β-Si3N4(0001) with Si-H and NH surface densities of 6.0 and 6.0 nm⁻², RuO4 adsorbed, 1.50 nm² cell by transition-state theory on rev-vdW-DF2//r2SCAN+rVV10 (remark: not checked against measurements; an electron probably moves on adsorption) → activation energy for molecular desorption from the Arrhenius equation at 250 °C 0.36 eV, base-10 logarithm of the rate constant for desorption of the intact molecule in s⁻¹ at 150 °C 10.8, base-10 logarithm of the rate constant for desorption of the intact molecule in s⁻¹ at 250 °C 11.7, base-10 logarithm of the rate constant for desorption of the intact molecule in s⁻¹ at 350 °C 12.2, base-10 logarithm of the rate constant for desorption of the intact molecule in s⁻¹ at 450 °C 12.6